formula	space group	system	theory	remark	result
cubic ordered CoAl$_{0.25}$Ga$_{0.75}$	Im-3m, No. 229	-	PBE	-	K$_0$ 179 GPa
orthorhombic NiGe	Pnma	(100) surface, 10.5 Å film	LDA	-	DOS near E$_F$ (about ±0.2 eV) 0.435 states/eV per atom
hexagonal VMoN$_2$	P6$_3$/mmc, No. 194	-	LDA	-	DOS near E$_F$ (about ±0.2 eV) 0.301 states/eV per atom
(001)-oriented orthorhombic perovskite scandium aluminate surface	-	7.4 Å film	rigid-ion Morse (force field)	-	E$_{surf}$ 2.26 J m⁻²
trigonal InAl$_2$As$_3$	P3m1, No. 156	point defect Sn$_\text{Al}$ (site 1 of 2), under -1% of biaxial strain in the (0001) plane ({111} on the underlying cubic axes), 1 in 8	HSE06	doubtful	net spin magnetisation per cell 0.500 μB; largest local spin magnetic moment μ$_{spin}$ 0.020 μB
rock-salt TlBr	Fm-3m	(110) surface, 9.3 Å film	PBEsol	-	ionization potential 5.43 eV
cubic CsKBi$_2$O$_6$	Fm-3m, No. 225	-	MACE-MPA-0 (machine-learned potential)	-	K$_0$ 68 GPa
Mg3F2Br4	I4/mmm	(100) surface, 3.9 Å film	PBEsol	-	average nearest-neighbor distance 2.237 Å; film thickness measured between the outermost atomic centers 3.545 Å; minimum nearest-neighbour distance 1.770 Å
(11-20)-oriented rhombohedral sodium ferrite surface	R-3m, No. 166	5.7 Å film	RPBE	doubtful: it includes the strain energy of another functional's geometry	E$_{surf}$ 0.60 J m⁻²
(110)-oriented orthorhombic PdPb$_4$ surface	Ccce, No. 68	5.9 Å film	PBEsol	-	average nearest-neighbor distance 2.905 Å; film thickness measured between the outermost atomic centers 3.887 Å; minimum nearest-neighbour distance 2.847 Å
tetragonal NiSi$_3$P$_4$	I-42m, No. 121	point defect P$_\text{i}^{0}$, 32-atom cell, from the pure elements	LDA	doubtful: it includes the strain energy of another functional's geometry	ΔE$_f$ 2.57 eV
tetragonal Mo$_2$CuNiAl$_8$	P4/mmm, No. 123	-	r2SCAN	-	formation enthalpy -0.27 eV per atom
(11-20)-oriented trigonal ordered InP$_{0.5}$Sb$_{0.5}$ surface	P3m1, No. 156	8.9 Å film	HSE06+D3(BJ)	-	ionization potential 5.30 eV
tetragonal GeSi$_2$N$_4$	I-42d, No. 122	-	PBEsol	-	length of lattice vector a 6.566 Å; c-axis lattice parameter 6.655 Å; density ρ 4.279 g/cm³; average nearest-neighbor distance 1.764 Å; mean nearest-neighbour (NN) distance of germanium for a coordination number of 4 1.860 Å
W	Im-3m	-	vdW-DF-cx	-	DOS near E$_F$ (about ±0.2 eV) 0.464 states/eV per atom; average Fermi velocity 8.265 10⁵ m/s
monoclinic MgCdZn$_6$O$_8$	Cm, No. 8	-	LDA	doubtful: it includes the strain energy of another functional's geometry	enthalpy of mixing ΔH$_{mix}$ from the Pm end members MgZn$_3$O$_4$ and CdZn$_3$O$_4$ 2.684 meV atom⁻¹
(111)-oriented fcc platinum surface	-	20.5 Å film	PBE	-	DOS near E$_F$ (about ±0.2 eV) 1.839 states/eV per atom
monoclinic NaOH	P21/m	(010) surface, 5.1 Å film	r2SCAN	-	E$_{surf}$ 0.57 J m⁻²
W4Se5Te3	P3m1	-	PBE+D3(BJ)	-	length of lattice vector a 3.360 Å; c-axis lattice parameter 26.30 Å
cubic ordered Cd$_{0.25}$Hg$_{0.75}$Te	P-43m, No. 215	point defect Li$_\text{Cd}$, 1 in 4	PBEsol	-	substitution energy -0.35 eV
VMo2GeSi5	Cm	(010) surface, 4.5 Å film	r2SCAN	-	DOS near E$_F$ (about ±0.2 eV) 0.603 states/eV per atom
(100)-oriented orthorhombic ZrPtSi$_2$ surface	Pmn2$_1$, No. 31	6.1 Å film	WC	-	electron work function 4.18 eV
(100)-oriented orthorhombic Nb$_2$WRuN$_3$ surface	Imm2, No. 44	6.3 Å film	PBEsol	-	average nearest-neighbor distance 2.064 Å; film thickness measured between the outermost atomic centers 4.671 Å; minimum nearest-neighbour distance 1.999 Å
Sn2SSeTe2	P3m1, no. 156	bismuth-on-tellurium substitution (Bi_Te) (site 1 of 2), site fraction 1/8	r²SCAN+rVV10	-	DOS near E$_F$ (about ±0.4 eV) 0.318 states/eV per atom
cubic Ru$_3$Rh	Pm-3m, No. 221	-	PBEsol+D3(BJ)-ATM	-	DOS near E$_F$ (about ±0.4 eV) 0.989 states/eV per atom; polycrystalline shear modulus in the Voigt-Reuss-Hill approximation 232.6 GPa; Hill Young's modulus E$_H$ 571.3 GPa; highest phonon frequency at q = 0 for the cell used in the calculation 191.1 cm-1; Poisson's ratio ν$_H$ in the Hill approximation 0.228; polycrystalline P-wave velocity 7.181 km/s
orthorhombic ordered Sn$_{0.5}$Si$_{0.5}$O$_2$	Pmn2$_1$, No. 31	-	HSE06	-	computed band gap E$_g$ 3.84 eV
In4Ga2TeSe5	Cm	sheet, 2 layers	PBE+D3(BJ)	-	cleavage energy E$_{cl}$ 0.32 J m⁻²
orthorhombic ZnSiN2	Pna21	(100) surface, 7.9 Å film	AM05	doubtful: it includes the strain energy of another functional's geometry	E$_{surf}$ 2.17 J m⁻²
(010)-oriented orthorhombic PdSeS surface	Pca2$_1$, No. 29	11.4 Å film	r2SCAN	doubtful: it includes the strain energy of another functional's geometry	E$_{surf}$ 0.61 J m⁻²
(001)-oriented fcc gold surface	-	10.4 Å film	PBE	-	average nearest-neighbor distance 2.920 Å; film thickness measured between the outermost atomic centers 8.252 Å; minimum nearest-neighbour distance 2.916 Å
Fe3Si	Fm-3m	Al substituting for Si, 1 in 8	PBEsol	-	DOS near E$_F$ (about ±0.4 eV) 0.859 states/eV per atom; spin polarisation in the vicinity of the Fermi level 8.87 %; net spin magnetisation per cell 39.41 μB; largest local spin magnetic moment μ$_{spin}$ 2.451 μB
(110)-oriented tetragonal ordered Hf$_{0.5}$Ti$_{0.5}$N surface	P4/mmm, No. 123	8.8 Å film	PBE	-	electron work function 2.33 eV